When the reaction O-H* + HfCl4 → O-HfCl3* + HCl at a full inhibitor layer of ethanethiol (bound by EtSH + OH* → C2H5S* + H2O; 3.3 per nm²) on amorphous HfO₂ with 6.7 OH/nm² (at a gas pressure of 10 Pa, in a 1.19 nm² simulation cell) is calculated with transition-state theory on rev-vdW-DF2//r²SCAN+rVV10 (remark: not checked against measurements; from a constrained structure, not a true saddle; one patch of a glass that a learned potential made; the separated products may be too high; with estimated vibrations), the log10 of the net rate per site in s⁻¹, ignoring competing reactions (150 °C) is 4.1, the log10 of the net rate per site in s⁻¹, ignoring competing reactions (250 °C) is 3.9 and the log10 of the net rate per site in s⁻¹, ignoring competing reactions (350 °C) is 3.4.

When the reaction [C6H5S]* + MoO2Cl2 → Cl* + [C6H5S]MoO2Cl at a full inhibitor layer of benzenethiol (bound by PhSH + OH* → C6H5S* + H2O; 2.7 per nm²), less one molecule per cell, on amorphous Al₂O₃ with 7.2 OH/nm² (at a gas pressure of 10 Pa, in a 1.11 nm² simulation cell) is calculated with transition-state theory on r²SCAN+rVV10 (remark: not checked against measurements; from a constrained structure, not a true saddle; one patch of a glass that a learned potential made; the slab has a lower form; the true top may be higher; with estimated vibrations), the log10 of the net rate per site in s⁻¹, ignoring competing reactions (250 °C) is 4.0, the log10 of the net rate per site in s⁻¹, ignoring competing reactions (400 °C) is 3.3 and the log10 of the net rate per site in s⁻¹, ignoring competing reactions (550 °C) is 2.7.

When the reaction [S]* + MoCp2H2 → H* + [S]MoH(C5H5)2* (MoCp2H2 = bis(cyclopentadienyl)dihydridomolybdenum) at a full inhibitor layer of butanethiol (bound by BuSH → C4H9* + S* + ½ H2; 2.7 per nm²) on clean W(110) surface (at a gas pressure of 10 Pa, in a 1.48 nm² simulation cell) is calculated with transition-state theory on rev-vdW-DF2//r²SCAN+rVV10 (remark: not checked against measurements; a spectator ligand has slipped on or left its metal; with estimated vibrations), the log10 of the net rate per site in s⁻¹, ignoring competing reactions (150 °C) is -25.8, the log10 of the net rate per site in s⁻¹, ignoring competing reactions (250 °C) is -21.0 and the log10 of the net rate per site in s⁻¹, ignoring competing reactions (350 °C) is -17.8.

We ran transition-state theory on rev-vdW-DF2//r²SCAN+rVV10 on the reaction HfCl4 → HfCl3* + Cl* at a full inhibitor layer of butanethiol (bound by BuSH → C4H9S* + ½ H2; 5.9 per nm²) on clean Mo(110) surface (at a gas pressure of 10 Pa, in a 1.54 nm² simulation cell) (remark: not checked against measurements; from a constrained structure, not a true saddle; the final products' energy is unknown; the inhibitors move aside, over an unknown barrier; the top may be a constrained point on the way into the layer; with estimated vibrations) and found that its log10 of the net rate per site in s⁻¹, ignoring competing reactions (150 °C) is -39.2, its log10 of the net rate per site in s⁻¹, ignoring competing reactions (250 °C) is -31.7 and its log10 of the net rate per site in s⁻¹, ignoring competing reactions (350 °C) is -26.6.

We ran transition-state theory on r²SCAN+rVV10 on the reaction [C5H9O2]* + Mo(CO)6 → [C5H9O2]Mo(CO)5* + CO at a full inhibitor layer of pivalic acid (bound by tBuCOOH + OH* → C5H9O2* + H2O; 2.8 per nm²) on amorphous SiO₂ with 4.1 OH/nm² (at a gas pressure of 10 Pa, in a 1.45 nm² simulation cell) (remark: not checked against measurements; one patch of a glass that a learned potential made; the slab has a lower form; with estimated vibrations) and found that its log10 of the net rate per site in s⁻¹, ignoring competing reactions (150 °C) is -11.6, its log10 of the net rate per site in s⁻¹, ignoring competing reactions (250 °C) is -9.4 and its log10 of the net rate per site in s⁻¹, ignoring competing reactions (350 °C) is -7.8.

We ran transition-state theory on r²SCAN+rVV10 on the reaction HfCp(NMe2)3 → Hf(C5H5)(NMe2)2* + NMe2* (HfCp(NMe2)3 = (cyclopentadienyl)tris(dimethylamido)hafnium) at a full inhibitor layer of iodoethane (bound by EtI → C2H4* + I* + ½ H2; 2.5 per nm²) on clean Ru(0001) surface (at a gas pressure of 10 Pa, in a 1.57 nm² simulation cell) (remark: not checked against measurements; from a constrained structure, not a true saddle; the final products' energy is unknown; the inhibitors move aside, over an unknown barrier; with estimated vibrations) and found that its log10 of the net rate per site in s⁻¹, ignoring competing reactions (150 °C) is -26.4, its log10 of the net rate per site in s⁻¹, ignoring competing reactions (250 °C) is -22.7 and its log10 of the net rate per site in s⁻¹, ignoring competing reactions (350 °C) is -20.2.

When the reaction Ru(cymene)(chd) → C16H21Ru* + H* (by C-H scission; Ru(cymene)(chd) = (1,3-cyclohexadiene)(p-cymene)ruthenium) on clean TiSi₂(001) with the C54 structure (at a gas pressure of 10 Pa, in a 1.57 nm² simulation cell) is calculated with transition-state theory on r²SCAN+rVV10 (remark: this method missed its lab check on sticking probabilities; a higher saddle may lie on the way; assumes that the H is carried off; the adsorbed molecule has a nearly broken bond; the slab has a lower form), the log10 of the net rate per site in s⁻¹, ignoring competing reactions (150 °C) is 4.2, the log10 of the net rate per site in s⁻¹, ignoring competing reactions (250 °C) is 4.1, the log10 of the net rate per site in s⁻¹, ignoring competing reactions (350 °C) is 4.1 and the log10 of the net rate per site in s⁻¹, ignoring competing reactions (450 °C) is 4.0.

When the reaction Ru(tmm)(CO)3 → Ru(tmm)(CO)2* + CO* (Ru(tmm)(CO)3 = tricarbonyl(trimethylenemethane)ruthenium) at a full inhibitor layer of diethyl sulfide (bound by Et2S → C4H9S* + ½ H2; 2.7 per nm²), less one molecule per cell, on clean Cu(111) surface (at a gas pressure of 10 Pa, in a 1.48 nm² simulation cell) is calculated with transition-state theory on r²SCAN+rVV10 (remark: not checked against measurements; the inhibitors move aside, over an unknown barrier; the product can fall back, so it assumes a further step that takes 1 s; with estimated vibrations), the log10 of the net rate per site in s⁻¹, ignoring competing reactions (150 °C) is -0.3, the log10 of the net rate per site in s⁻¹, ignoring competing reactions (250 °C) is -2.8 and the log10 of the net rate per site in s⁻¹, ignoring competing reactions (350 °C) is -4.4.

When the reaction InMe3 → C3H8In* + H* (by C-H scission, on the surface's metal atoms; InMe3 = trimethylindium) on bare TiN(100) (1.16 nm² cell, gas at 10 Pa) is calculated with transition-state theory on optB88-vdW//r²SCAN+rVV10 (remark: r2SCAN+rVV10 missed its lab check on sticking probabilities; assumes that the H is carried off; with estimated vibrations), the log10 of the net rate per site in s⁻¹, ignoring competing reactions (150 °C) is -7.6, the log10 of the net rate per site in s⁻¹, ignoring competing reactions (250 °C) is -6.2, the log10 of the net rate per site in s⁻¹, ignoring competing reactions (350 °C) is -5.4 and the log10 of the net rate per site in s⁻¹, ignoring competing reactions (450 °C) is -4.9.

When the reaction O-H* + Hf(OtBu)4 → O-Hf(OtBu)3* + tBuOH (Hf(OtBu)4 = tetrakis(tert-butoxo)hafnium) on amorphous TiO₂ with 4.1 OH/nm² (at a gas pressure of 10 Pa, in a 1.46 nm² simulation cell) is calculated with transition-state theory on optB88-vdW//r²SCAN+rVV10 (remark: r2SCAN+rVV10 missed its lab check on sticking probabilities; an upper limit; crowded by its periodic images; no saddle was found; one patch of a glass that a learned potential made; the path is probably at a poor site), the log10 of the net rate per site in s⁻¹, ignoring competing reactions (150 °C) is 2.4, the log10 of the net rate per site in s⁻¹, ignoring competing reactions (250 °C) is 4.0, the log10 of the net rate per site in s⁻¹, ignoring competing reactions (350 °C) is 4.0 and the log10 of the net rate per site in s⁻¹, ignoring competing reactions (450 °C) is 4.0.

When the reaction Mo(CO)6 → Mo(CO)5* + CO at a full inhibitor layer of 2,2,6,6-tetramethyl-3,5-heptanedione (enol) (bound by Hthd + NH2* → C11H19O2* + NH3; 1.7 per nm²), less one molecule per cell, on NH₂/NH-terminated amorphous Si₃N₄ (4.3 NH₂/nm², 4.3 NH/nm²) (at a gas pressure of 10 Pa, in a 1.16 nm² simulation cell) is calculated with transition-state theory on r²SCAN+rVV10 (remark: not checked against measurements; its edge-sharing tetrahedra may be unusually reactive; one patch of a glass that a learned potential made; the reference layer relaxed to a lower form; the slab has a lower form; with estimated vibrations), the log10 of the net rate per site in s⁻¹, ignoring competing reactions (150 °C) is -8.0, the log10 of the net rate per site in s⁻¹, ignoring competing reactions (250 °C) is -6.6 and the log10 of the net rate per site in s⁻¹, ignoring competing reactions (350 °C) is -5.6.

When the reaction C4H10O3P* + H2 → BuPO3H2 + H* at a full inhibitor layer of butylphosphonic acid (bound by BuPO3H2 + OH* → PC4H10O3* + H2O; 4.5 per nm²) on hydroxylated monoclinic ZrO₂(-111) with 4.5 bridging OH nm⁻² (at a gas pressure of 10 Pa, in a 1.33 nm² simulation cell) is calculated with transition-state theory on optB88-vdW//r²SCAN+rVV10 (remark: r2SCAN+rVV10 missed its lab check on layers' densities and losses; an unconfirmed saddle; other bonds change too; the reference surface relaxed to a lower form; the saddle may be that of another motion; with estimated vibrations), the log10 of the net rate per site in s⁻¹, ignoring competing reactions (150 °C) is -31.7, the log10 of the net rate per site in s⁻¹, ignoring competing reactions (250 °C) is -24.0, the log10 of the net rate per site in s⁻¹, ignoring competing reactions (350 °C) is -19.5 and the log10 of the net rate per site in s⁻¹, ignoring competing reactions (450 °C) is -16.4.